Computed values

LaPtSi2 (space group C2/c), Ga substituting for Si (3-fold site), 1 in 16 by HSE -> density of states within about 0.4 eV of the Fermi level 0.308 states/eV per atom
hexagonal Ti<sub>3</sub>SiN<sub>2</sub> (space group P6<sub>3</sub>/mmc) by HSE -> density of states within about 0.4 eV of the Fermi level 0.282 states/eV per atom
Y7Rh3 (space group P63mc), Lu substituting for Y (site 1 of 3), 1 in 28 by HISS -> density of states within about 0.4 eV of the Fermi level 0.814 states/eV per atom
tetragonal Zr<sub>6</sub>Pb<sub>2</sub>O (space group P4/mnc), neutral O self-interstitial, 36-atom supercell by r2SCAN+rVV10 -> density of states within about 0.4 eV of the Fermi level 0.649 states/eV per atom
trigonal Sr<sub>2</sub>RuGa<sub>6</sub> (space group P-3), Sn incorporated on the Ga sublattice, 1 of 18 replaced by HISS -> density of states within about 0.4 eV of the Fermi level 0.293 states/eV per atom
orthorhombic Fe<sub>3</sub>AuO (space group Cmcm), S incorporated on the O sublattice, 1 of 6 replaced by GGA-PBEsol -> density of states within about 0.4 eV of the Fermi level 0.766 states/eV per atom, spin polarisation near the Fermi level -47.52 %, net spin moment of the cell 49.98 μB, largest spin moment on one atom 2.841 μB
orthorhombic La<sub>4</sub>RuCu<sub>2</sub>Au (space group Pmm2) by SG4 -> density of states within about 0.4 eV of the Fermi level 0.821 states/eV per atom
ZrTi7Se8 (space group Cm) by r²SCAN -> density of states within about 0.4 eV of the Fermi level 0.547 states/eV per atom
orthorhombic Fe<sub>3</sub>Co<sub>2</sub>Ni<sub>7</sub> (space group Amm2), neutral interstitial C, 24-atom supercell by r²SCAN -> density of states within about 0.4 eV of the Fermi level 0.558 states/eV per atom, spin polarisation near the Fermi level -49.51 %, net spin moment of the cell 33.59 μB, largest spin moment on one atom 3.176 μB
tetragonal Hf<sub>2</sub>Ge (space group I4/mcm), In incorporated on the Hf sublattice, 1 of 16 replaced by optB88-vdW -> density of states within about 0.4 eV of the Fermi level 0.515 states/eV per atom
trigonal NbW<sub>4</sub>CN<sub>4</sub> (space group P3m1), B incorporated on the N sublattice (site 2 of 4), 1 of 16 replaced by HSEsol -> density of states within about 0.4 eV of the Fermi level 0.303 states/eV per atom
tetragonal Sc<sub>5</sub>Bi<sub>4</sub>Te (space group I4/m) by HSE -> density of states within about 0.4 eV of the Fermi level 0.276 states/eV per atom
PtNi7Ge5Si3 (space group Pm), Cu substituting for Ni (site 2 of 7), 1 in 14 by optB88-vdW -> density of states within about 0.4 eV of the Fermi level 0.324 states/eV per atom
monoclinic Ta<sub>9</sub>Pd<sub>25</sub>Si<sub>2</sub> (space group C2), distant dopant pair by r²SCAN -> density of states within about 0.4 eV of the Fermi level 0.488 states/eV per atom, interaction energy of the pair (negative for attraction) 0.929 eV
tetragonal CaPtAuAl<sub>2</sub> (space group P4/nmm), neutral vacancy on the Ca sublattice, 30-atom supercell by r²SCAN -> density of states within about 0.4 eV of the Fermi level 0.472 states/eV per atom
trigonal RhPt<sub>4</sub>Cu<sub>7</sub> (space group P-3m1) by MS1 -> density of states within about 0.4 eV of the Fermi level 0.565 states/eV per atom
La3BiO (space group R-3m) by HSE -> density of states within about 0.4 eV of the Fermi level 0.870 states/eV per atom
orthorhombic SnGe<sub>5</sub> (space group Pmm2), neutral Ge on the Sn site, 24-atom supercell by LDA -> density of states within about 0.4 eV of the Fermi level 0.048 states/eV per atom
Ag4Cu3 (space group I4mm), neutral Cu vacancy (site 2 of 3), 35-atom cell by HSE03 -> density of states within about 0.4 eV of the Fermi level 0.244 states/eV per atom
tetragonal Pt<sub>5</sub>PbSi (space group P4/mmm), As incorporated on the Si sublattice, 1 of 4 replaced by GGA-PBEsol -> density of states within about 0.4 eV of the Fermi level 0.253 states/eV per atom
cubic PtZn<sub>7</sub> (space group Fm-3m), Au incorporated on the Pt sublattice, 1 of 4 replaced by GGA-PBEsol -> density of states within about 0.4 eV of the Fermi level 0.276 states/eV per atom
tetragonal MoRu<sub>4</sub>Al<sub>3</sub> (space group I4/mmm), neutral Ru on the Mo site, 32-atom supercell by GGA-PBEsol -> density of states within about 0.4 eV of the Fermi level 0.592 states/eV per atom
orthorhombic ZrFe<sub>12</sub> (space group Immm), neutral interstitial N, 26-atom supercell by r²SCAN -> density of states within about 0.4 eV of the Fermi level 0.509 states/eV per atom, spin polarisation near the Fermi level -31.97 %, net spin moment of the cell 60.86 μB, largest spin moment on one atom 2.903 μB
monoclinic HfRu<sub>2</sub>FeC (space group C2/m) by GGA-PBEsol -> density of states within about 0.4 eV of the Fermi level 0.509 states/eV per atom
triclinic Ga<sub>7</sub>Al<sub>3</sub> (space group P-1), Sn incorporated on the Ga sublattice (site 4 of 4), 1 of 28 replaced by HSE (remark: doubtful: the cells may differ in a second way, such as a distortion that only some of them made, so their differences needn't come from the stated change) -> density of states within about 0.4 eV of the Fermi level 0.321 states/eV per atom
orthorhombic Sc<sub>4</sub>Sb<sub>3</sub>Se (space group Cmmm), neutral interstitial H, 32-atom supercell by GGA-PBEsol -> density of states within about 0.4 eV of the Fermi level 0.319 states/eV per atom
rhombohedral Sc<sub>4</sub>Pd<sub>2</sub>CuIn (space group R-3m), neutral Sc on the Cu site, 32-atom supercell by HSEsol -> density of states within about 0.4 eV of the Fermi level 0.530 states/eV per atom
rhombohedral Cu<sub>7</sub>In<sub>6</sub> (space group R-3m), Hg incorporated on the In sublattice (16-fold site), 1 of 24 replaced by BEEF-vdW -> density of states within about 0.4 eV of the Fermi level 0.343 states/eV per atom
tetragonal Sr<sub>2</sub>Zn<sub>7</sub>In (space group P-4m2), neutral vacancy on the Sr sublattice, 30-atom supercell by r2SCAN+D4 -> density of states within about 0.4 eV of the Fermi level 0.452 states/eV per atom
orthorhombic Sc<sub>4</sub>AsSb<sub>3</sub> (space group Cmmm) by HSE -> density of states within about 0.4 eV of the Fermi level 0.122 states/eV per atom
rhombohedral Pd<sub>3</sub>AuSb<sub>8</sub> (space group R-3), Bi incorporated on the Sb sublattice (next to 1 Au, 2 Pd and 1 Sb), 1 of 16 replaced by HSE -> density of states within about 0.4 eV of the Fermi level 0.292 states/eV per atom
triclinic Ti<sub>2</sub>Pd<sub>5</sub> (space group P-1) by HSE -> density of states within about 0.4 eV of the Fermi level 0.448 states/eV per atom